{"formula": "Lu-doped layered hexagonal AlN (16.7% of cation sites, layers held flat)", "case": "in-plane cell vectors of the wurtzite phase's (0001) plane scaled by 0% biaxial strain, one special quasi-random Al40Lu8N48 cell", "xc": "r²SCAN+rVV10", "mean atomic charge of Al from Bader analysis [e]": 2.52, "mean atomic charge of Lu from Bader analysis [e]": 1.90, "mean atomic charge of N from Bader analysis [e]": -2.41}
{"formula": "Al,Ta co-doped antipolar orthorhombic Pbca ZrO2 with 6.25% Al and 6.25% Ta on the cation sites", "case": "zero external stress, random alloy modelled by one Zr28Al2Ta2O64 SQS", "xc": "r²SCAN+rVV10", "mean atomic charge of Al from Bader analysis [e]": 2.60, "mean atomic charge of Zr from Bader analysis [e]": 2.69, "mean atomic charge of Ta from Bader analysis [e]": 3.04, "mean atomic charge of O from Bader analysis [e]": -1.35}
{"formula": "hexagonal wurtzite Al0.67Sc0.33N with a cation-site Ti fraction of 2.08% and an anion-site C fraction of 2.08%", "case": "zero external stress, random alloy modelled by one Al31Sc16TiCN47 SQS", "xc": "r²SCAN+rVV10", "mean atomic charge of Al from Bader analysis [e]": 2.49, "mean atomic charge of Sc from Bader analysis [e]": 1.88, "mean atomic charge of Ti from Bader analysis [e]": 1.91, "mean atomic charge of N from Bader analysis [e]": -2.28, "mean atomic charge of C from Bader analysis [e]": -2.21}
{"formula": "In-doped layered hexagonal Al0.67Sc0.33N (16.7% of cation sites, layers held flat)", "case": "zero external stress, random alloy modelled by one Al24Sc16In8N48 SQS", "xc": "r²SCAN+rVV10", "mean atomic charge of Al from Bader analysis [e]": 2.50, "mean atomic charge of Sc from Bader analysis [e]": 1.89, "mean atomic charge of In from Bader analysis [e]": 1.60, "mean atomic charge of N from Bader analysis [e]": -2.15}
{"formula": "Al-substituted Pbca HfO2 (antipolar orthorhombic), Al/(all cations) = 6.25%, compensating O vacancy site fraction = 1.56%", "case": "lattice-matched to the polar phase's (001) plane under -3% biaxial strain, own minimum-energy orientation, cation disorder from a single Hf30Al2O63 SQS", "xc": "r²SCAN+rVV10", "mean atomic charge of Al from Bader analysis [e]": 2.60, "mean atomic charge of Hf from Bader analysis [e]": 2.72, "mean atomic charge of O from Bader analysis [e]": -1.38}
{"formula": "Sc-doped layered hexagonal AlN (25% of cation sites, layers held flat)", "case": "in-plane cell vectors of the wurtzite phase's (0001) plane scaled by +3% biaxial strain, one special quasi-random Al36Sc12N48 cell", "xc": "r²SCAN+rVV10", "mean atomic charge of Al from Bader analysis [e]": 2.52, "mean atomic charge of Sc from Bader analysis [e]": 1.87, "mean atomic charge of N from Bader analysis [e]": -2.36}
{"formula": "tetragonal (P42/nmc) HfO2 with Al on 12.5% of the cation sites and compensating vacancies on 3.12% of the O sites, with the dopants filling adjacent cation planes in turn, normal to the polar phase's a axis", "case": "Hf28Al4O62 supercell, zero stress", "xc": "r²SCAN+rVV10", "remark": "the tetragonal cell is distorted, and is tetragonal only on average", "mean atomic charge of Al from Bader analysis [e]": 2.59, "mean atomic charge of Hf from Bader analysis [e]": 2.73, "mean atomic charge of O from Bader analysis [e]": -1.40}
{"formula": "Zr-substituted Al0.75Sc0.25N in the rocksalt structure (cation-site occupancy: 6.25% Zr, 2.08% compensating vacancies)", "case": "zero external stress, random alloy modelled by one Al32Sc12Zr3N48 SQS", "xc": "r²SCAN+rVV10", "mean atomic charge of Al from Bader analysis [e]": 2.52, "mean atomic charge of Sc from Bader analysis [e]": 1.89, "mean atomic charge of Zr from Bader analysis [e]": 2.34, "mean atomic charge of N from Bader analysis [e]": -2.30}
{"formula": "wurtzite AlN with Zn on 16.7% of the cation sites and Ta on 8.33% of the cation sites", "case": "stress-free, one quasi-random Al36Zn8Ta4N48 cell", "xc": "r²SCAN+rVV10", "mean atomic charge of Al from Bader analysis [e]": 2.50, "mean atomic charge of Zn from Bader analysis [e]": 1.11, "mean atomic charge of Ta from Bader analysis [e]": 2.51, "mean atomic charge of N from Bader analysis [e]": -2.27}
{"formula": "polar Pca2₁ phase of Hf0.5Zr0.5O2 with 6.25 cat.% Al and compensating vacancies on 1.56% of O sites", "case": "lattice-matched to the polar phase's (001) plane under -2% biaxial strain, own minimum-energy orientation, cation disorder from a single Hf15Zr15Al2O63 SQS", "xc": "r²SCAN+rVV10", "mean atomic charge of Al from Bader analysis [e]": 2.59, "mean atomic charge of Hf from Bader analysis [e]": 2.73, "mean atomic charge of Zr from Bader analysis [e]": 2.68, "mean atomic charge of O from Bader analysis [e]": -1.37}
{"formula": "B-doped layered hexagonal AlN (8.33% of cation sites, layers held flat)", "case": "in-plane cell vectors of the wurtzite phase's (0001) plane scaled by +3% biaxial strain, one special quasi-random Al44B4N48 cell", "xc": "r²SCAN+rVV10", "mean atomic charge of Al from Bader analysis [e]": 2.52, "mean atomic charge of B from Bader analysis [e]": 2.28, "mean atomic charge of N from Bader analysis [e]": -2.50}
{"formula": "wurtzite Al0.75Sc0.25N with 12.5% In on the cation sublattice", "case": "zero external stress, random alloy modelled by one Al30Sc12In6N48 SQS", "xc": "r²SCAN+rVV10", "mean atomic charge of Al from Bader analysis [e]": 2.49, "mean atomic charge of In from Bader analysis [e]": 1.54, "mean atomic charge of Sc from Bader analysis [e]": 1.89, "mean atomic charge of N from Bader analysis [e]": -2.22}
{"formula": "wurtzite AlN with 16.7% Sc on the cation sublattice", "case": "(0001) growth plane, -1% biaxial strain, disorder represented by a single quasi-random Al40Sc8N48 supercell", "xc": "r²SCAN+rVV10", "mean atomic charge of Al from Bader analysis [e]": 2.50, "mean atomic charge of Sc from Bader analysis [e]": 1.88, "mean atomic charge of N from Bader analysis [e]": -2.39}
{"formula": "rock salt AlN with Zn on 12.5% of the cation sites and Zr on 12.5% of the cation sites", "case": "stress-free, one quasi-random Al36Zn6Zr6N48 cell", "xc": "r²SCAN+rVV10", "mean atomic charge of Al from Bader analysis [e]": 2.53, "mean atomic charge of Zr from Bader analysis [e]": 2.37, "mean atomic charge of Zn from Bader analysis [e]": 1.18, "mean atomic charge of N from Bader analysis [e]": -2.34}
{"formula": "wurtzite Al0.75Sc0.25N:Si with 6.25% cation-site substitution and 2.08% of cation sites vacant for charge compensation", "case": "zero external stress, random alloy modelled by one Al32Sc12Si3N48 SQS", "xc": "r²SCAN+rVV10", "mean atomic charge of Al from Bader analysis [e]": 2.50, "mean atomic charge of Sc from Bader analysis [e]": 1.89, "mean atomic charge of Si from Bader analysis [e]": 3.13, "mean atomic charge of N from Bader analysis [e]": -2.33}
{"formula": "cation-anion co-doped bulk Al0.67Sc0.33N in the graphite-like hexagonal phase (sheets held planar, Be replacing 4.17% of cations and O replacing 4.17% of anions)", "case": "zero external stress, random alloy modelled by one Al30Sc16Be2N46O2 SQS", "xc": "r²SCAN+rVV10", "mean atomic charge of Al from Bader analysis [e]": 2.51, "mean atomic charge of Sc from Bader analysis [e]": 1.88, "mean atomic charge of Be from Bader analysis [e]": 1.74, "mean atomic charge of N from Bader analysis [e]": -2.30, "mean atomic charge of O from Bader analysis [e]": -1.67}